Mo(CO)6* → Mo(CO)5* + CO* on NH-precovered Mo(110) (4.6 NH/nm²), 1.75 nm² surface supercell
functional: optB88-vdW//rev-vdW-DF2
remark: the same calculation in rev-vdW-DF2 missed its lab check on clean surfaces' barriers; no saddle, as the path falls straight to the products
energy of the proposed path's top above the adsorbed reactant: 0.14 eV
energy of the proposed path's top relative to the gas-phase reactant: -4.12 eV

single-atom Al adsorbate on the Ru(10-11) facet
functional: rev-vdW-DF2
net Bader charge on the adsorbate: 1.17 e
work function change on adsorption (one adsorbate per 0.93 nm²): -0.29 eV
highest harmonic wavenumber of the adsorbate: 283 cm-1

N-incorporated SiO2 on the polar surfaces of 4H-SiC, Si atom (bonded to 4 O at 1.59 to 1.65 Å; 1.7 Å into the amorphous SiO2 from the interface at the C face (000-1) of 4H-SiC) in a stack
functional: DFT-HSE06
remark: one small model of the interface
intrinsic-atomic-orbital (IAO) charge of Si (ground state): 1.80 e

Pd2Be (I4/mmm), DFT-r2SCAN optimised crystal structure
functional: r2SCAN + Boltzmann transport with a constant mean free path
remark: not checked against measurements
transverse orbital magnetoresistance Δρ/ρ (averaged over three axes, with field times mean free path at 100 T nm): 0.35 %
transverse orbital magnetoresistance Δρ/ρ (averaged over three axes, with field times mean free path at 1000 T nm): 14 %
longitudinal orbital magnetoresistance Δρ/ρ (averaged over three axes, with field times mean free path at 100 T nm): 0.12 %
longitudinal orbital magnetoresistance Δρ/ρ (averaged over three axes, with field times mean free path at 1000 T nm): 3.8 %

a free-standing (010) film of 10 cation layers cut from β (C2/m) Ga2O3, indexed on a 12.2 × 3.0 × 5.8 Å cell, with 3 HF taken up on each face per 69 Å² cell
functional: r2SCAN+rVV10
remark: not checked against measurements
surface stress along the cell's 5.81 Å edge (positive if tensile): -0.58 N/m
surface stress perpendicular to the cell's 5.81 Å edge (positive if tensile): 0.12 N/m
magnitude of the shear surface stress along the cell's 5.81 Å edge: 0.29 N/m

gaseous MoH2Cl3, name: trichlorodihydridomolybdenum
functional: ωB97X-D3(BJ)
Mo-H distance (center to ligand): 1.633 Å
shortest Mo-Cl distance (center to ligand): 2.226 Å
longest Mo-Cl distance (center to ligand): 2.259 Å
smallest Cl-Mo-Cl angle: 114 degrees
largest Cl-Mo-Cl angle: 120 degrees
smallest Cl-Mo-H angle: 79 degrees

low-density a-InGaZnO4 model with ρ = 4.75 g·cm⁻³, O atom (neighbours Zn at 1.87 Å (which has 3 O), Zn at 1.95 Å (4 O), Ga at 2.04 Å (3 O); 2.96 Å from the defect) at an O vacancy (charge 0; the missing O was bonded to 1 In and 2 Ga; nearest metals Ga at 1.5 Å, In at 1.9 Å, Ga at 2.7 Å, Zn at 3.2 Å and Zn at 3.3 Å), convolved with a 1 eV broadening function, energies calibrated on the observed peak of ZnO
functional: r2SCAN with half a core hole
remark: such values missed their lab check; a learned potential made the glass
onset of the O K-edge absorption (where the cross-section reaches 0.25 Mb): 531.51 eV
centroid of the O K-edge absorption (over 528 to 548 eV): 538.60 eV
peak energy of the O K-edge absorption (1st of 5 peaks): 533.2 eV
peak energy of the O K-edge absorption (2nd of 5 peaks): 536.6 eV
peak energy of the O K-edge absorption (3rd of 5 peaks): 538.9 eV
peak energy of the O K-edge absorption (4th of 5 peaks): 544.3 eV

amorphous In-Zn oxide (In:Zn = 1:1), Zn atom (bonded to 4 O at 1.94 to 2.08 Å), defect-free, quenched sample 2
functional: LAK on r2SCAN geometries
remark: such values missed their lab check; a learned potential made the glass
quadrupole coupling C_Q of ⁶⁷Zn: 22.2 MHz